Calculated properties

PbSnSe2, sheet, two layers, turned 180°, Pb over Sn; HSE06; theoretical band gap: 0.0 eV
monoclinic Hg<sub>2</sub>Zn<sub>3</sub>MgTeSSe<sub>4</sub> (Cm, monoclinic), (2+2) SL; HSE06; theoretical band gap: 1.3 eV
Fe3CuBi4Te4 (Pm); HISS (remark: not the ground state); theoretical band gap: 0.0 eV
tetragonal Bi<sub>4</sub>Pb<sub>2</sub>ZnMg (P4/mmm, tetragonal), (1+1) SL; MS-B86bl; theoretical band gap: 0.0 eV
tetragonal Ta<sub>2</sub>ZrTiGe<sub>2</sub> (I4mm, tetragonal); vdW-DF2; theoretical band gap: 0.0 eV
cubic TlNb<sub>3</sub> (Pm-3n, cubic); HSE06; theoretical band gap: 0.0 eV [observed: band gap 0 eV (A15, a metal, no gap)]
tetragonal AlCuV (P4/nmm, tetragonal); WC; theoretical band gap: 0.0 eV
L12 Pt<sub>3</sub>Fe; rSCAN (remark: not the ground state); theoretical band gap: 0.0 eV
AgAu (Pmma), 1 + 1 superlattice; HISS; theoretical band gap: 0.0 eV
MgTaAu2 (P4/mmm); HSE06; theoretical band gap: 0.0 eV
trigonal GeIBr (P3m1, trigonal), (1+1) SL; HSE06; theoretical band gap: 2.8 eV
tetragonal Zn<sub>2</sub>Ir<sub>2</sub>VTiMg<sub>2</sub> (P-4m2, tetragonal), (1+1) SL; LDA; theoretical band gap: 0.0 eV